DFT results

According to DFT-HSE06, a (110) slab of F$_{6}$LiP (Fm$\bar{3}$m, No. 225) (12.9 Å thick) has an electron affinity (EA) of 1.49 eV.
At the DFT-r2SCAN level, a (11$\bar{2}$0) slab of FrH$_{3}$K$_{2}$ (P$\bar{3}$m1, No. 164) (6.2 Å thick) shows an electron affinity (EA) of 0.82 eV.
At the DFT-HSE06 level, a (11$\bar{2}$0) slab of Al$_{4}$InN$_{2}$P$_{3}$ (R3m, No. 160) (3.6 Å thick) shows an electron affinity (EA) of 3.34 eV.
According to r2SCAN+D3(BJ), a (010) slab of S$_{3}$SnZr (Pnma, No. 62) (3.7 Å thick) has an electron affinity (EA) of 4.19 eV.